Simulation summary

Task: estimate the GGA-PBEsol result for Gd2Si2O7 (C2/m, No. 12) (+1.5% biaxial strain parallel to (100)).
Answer: magnetic moment 1.27 μB per atom